TiVCr2N4 (Pmmm), at 4 GPa | r²SCAN | longest N–neighbour distance in the first coordination sphere: 2.098 Å | volumetric strain: -1.464 %